Computed values

- GeSn4S2Te3 [I4mm], at a pressure of 1 GPa: DFT (LDA) mean atomic volume 26.7 A^3/atom